Computed values

According to r²SCAN50, Hg3HfSe2Br6 (space group #14) (+2.25% [100]/[010] shear strain) has a calculated band-gap energy of 5.68 eV.
According to BEEF-vdW, TiNi3Au2 (space group #65) has a mean atomic volume of 14.1 A^3/atom.
According to DFT-PBEsol, Mn5In (space group Cmmm) (-1% uniaxial strain along [010]) has a mean density of states in a window of roughly ±0.2 eV centred on E_F of 0.993 states/eV per atom, a spin polarisation of the electronic states near the Fermi level of 2.09 %, a largest local spin magnetic moment μ_spin of 3.077 Bohr magnetons, an energy relative to the unstrained structure of 0.527 meV per atom and a uniaxial tensile stress (negative in compression) of -1.364 GPa.
At the MS-B86bl level, Nb15In (space group Pm-3m) shows a mean density of states in a window of roughly ±0.4 eV centred on E_F of 1.101 states/eV per atom.
At the PET-OMAD-S (machine-learned potential) level, Mg3La4Ge (space group #123) shows a Hill-averaged shear modulus G_H of 13.82 GPa, a VRH Young's modulus of 37.13 GPa, a C11 of 50.78 GPa, a C12 of 44.89 GPa, a C13 of 33.23 GPa and a C33 of 40.78 GPa.
At the N12 level, Cd2FeHgTe4 (space group #25) shows a magnetization M of 0.00 μB per atom.
According to PET-OMat-S (machine-learned potential), ordered LiSn0.5Ge0.5Se2 (space group #121) has a wavenumber of the lowest-lying optical phonon at the Brillouin zone centre (negative if imaginary) of -68.52 cm⁻¹.
According to r²SCAN+D3(BJ), Ca2Al2S5 (space group P-3m1) has a directionally averaged hole effective mass (harmonic mean) of 0.769 m_0, a Hill-averaged shear modulus G_H of 25.44 GPa, a VRH Young's modulus of 64.82 GPa, a C11 of 103.4 GPa and a C12 of 39.40 GPa.
According to MACE-MPA-0 (machine-learned potential), Ti6Zn2C (space group Fm-3m) has a mean atomic volume of 15.0 A^3/atom.
At the DFT-PBEsol level, Pt3Ga2 (space group #164) shows a mean atomic volume of 16.6 A^3/atom.
At the B3LYP level, Al6N2P3As (space group #156) (external pressure of 2 GPa) shows a calculated direct band gap of 0.745 eV.
According to DFT-r2SCAN, La3LuSc2O9 (space group P3m1) (-3% biaxial strain in the (0001) plane) has an energy relative to the unstrained structure of 21.96 meV per atom and an average in-plane stress (tensile positive) of -8.332 GPa.